Simulation summary

AuPSeS (space group P1) by rev-vdW-DF2 (remark: doubtful: it includes the strain energy of another functional's geometry) -> formation energy referenced to the Cm phases of AuPS₂ and AuPSe₂ 4.014 meV/atom